Calculated properties

Within r2SCAN, the complex formed by a missing C atom and a substitutional P impurity at the Si site (v(C)–P(Si)) in 4H-SiC (P6_3mc, #186) (4H polytype, charge +1, on the C site with 4 Si at 1.88 to 1.90 Å and the Si site with 4 C at 1.89 to 1.90 Å, atom: P with 3 C at 1.86 Å, part of the defect) (remark: the vacancy's electrons may be shared out unevenly) is found to have a ground-state q_Bader(P) of 1.24 e. Within r2SCAN, P substituting for Ir at the unstable stacking fault for 1/6[11-2] slip on (111) in Ir (Fm-3m, #225) is found to have a Bader charge of P at the site nearest the fault plane of 0.18 e, a d_NN(P), site closest to fault plane of 2.37 Å, a Bader charge of P far from the fault of 0.16 e, a nearest-neighbor distance of P far from the fault of 2.393 Å and a relaxation volume Ω_rel in the bulk-like region distant from the fault of -0.1 Å³. Within r2SCAN, a P-on-Ga antisite defect (P(Ga)) in cubic GaP (net charge +2 e) is found to have a Bader charge on a single P atom at 0.0 Å from the defect centre of 0.03 e, a mean Bader charge per atom for 4 P atoms lying 2.2 Å from the defect center of -0.50 e and a mean Bader charge per atom for 11 Ga atoms lying 3.9 Å from the defect center of 0.80 e. Within r2SCAN (VASP), P_Ge at the (111) intrinsic stacking fault in Ge (Fd-3m, #227) (net charge +1 e) is found to have a Bader charge of P at the site nearest the fault plane of -0.6 e, a d_min(P–Ge) at the site closest to the fault plane of 2.429 Å, an off-site shift Δr(P) at the site closest to the fault of 0.01 Å, a Bader charge of P far from the fault of -0.6 e, a shortest nearest-neighbour distance d(P–Ge) at a site remote from the fault of 2.432 Å and a distance of the P atom from its ideal site in the bulk-like region far from the fault of 0.00 Å. F on N's site next to P on N's site in wurtzite GaN (P63mc) (charge +2, atom: P with 4 Ga at 2.18 to 2.23 Å, part of the defect) was studied in r2SCAN, where its ground-state q_Bader(P) equals -1.01 e. amorphous TiN with one added P atom (relaxation started from the biggest holes in the network, averaged over sites) was studied in r2SCAN (remark: a learned potential made the glass), where its Bader charge of P at rest equals -1.49 e, its Bader volume of P at rest equals 22.1 Å³, its local moment on the P atom at its resting site equals 0.0 Bohr magnetons and its first-neighbour distance of the P atom at its local energy minimum equals 2.34 Å. P_Ta in a-Ta2N (averaged over the different sites) was studied in r2SCAN (remark: a learned potential made the glass), where its QTAIM charge of P equals -0.48 e, its Bader atomic volume of P equals 16.6 Å³, its magnetic moment of P equals 0.0 Bohr magnetons and its nearest-neighbour distance from P equals 1.95 Å. Within r2SCAN, a substitutional Zr impurity at the In site (Zr(In)) in cubic InP (F-43m, #216) (charge +1, atom: P with 1 Zr at 2.53 Å and 3 In at 2.60 Å, 2.5 Å from the defect) is found to have a ground-state q_Bader(P) of -1.04 e and a Bader charge difference Δq of P (defective minus pristine crystal) of -0.22 e. Within r2SCAN, a substitutional P impurity at the Si site (P(Si)) in Si2N2O (Cmc2_1, #36) (charge -1, atom: P with 1 O at 1.61 Å and 2 N at 1.76 to 1.78 Å, part of the defect) is found to have a ground-state q_Bader(P) of 2.10 e.